Calculated properties

According to DFT (PBEsol), PtCaGe (space group Pnma) has a shear modulus of 39 GPa and a Young's modulus of 103 GPa.